Calculated properties

MnSn2TaO8 [No. 44]
functional: MACE-MPA-0 (machine-learned potential)
volume per atom: 12.1 Å³ per atom